Within r2SCAN, NaNCO [R-3] is found to have an average volume per atom of 17.8 Å3/atom.
Within HISS, Zr2Sn3S10 [P-3m1] is found to have a calculated band-gap energy of 2.17 eV.
Within SevenNet-l3i5 (machine-learned potential), TiWSi [I4mm] is found to have a formation energy of -0.45 eV/atom.
Within HSE06, K3NaMoWO8 [P3m1] (+1% uniaxial strain along [11-20], other dimensions held) (remark: doubtful: the cells may differ in a second way, such as a distortion that only some of them made, so their differences needn't come from the stated change) is found to have a calculated direct band gap of 6.368 eV, a strain-induced change in total energy of 0.144 meV atom⁻¹ and a σ (uniaxial, tension positive) of 0.308 GPa.